First-principles data

We ran DFT-PBEsol on monoclinic intermetallic Ni3PdAg (No. 15) (remark: doubtful: it relaxed to a cell whose proportions differ from the given one's by over 8%) and found that its electronic density of states near the Fermi level (within about 0.4 eV) is 1.422 states/eV per atom, its spin polarisation of the electronic states near the Fermi level is -58.02 %, its Voigt–Reuss–Hill shear modulus is 66.47 GPa, its E_Hill is 178.3 GPa, its highest zone-center phonon frequency of the computed cell is 276.5 1/cm and its largest on-site spin moment is 0.693 Bohr magnetons.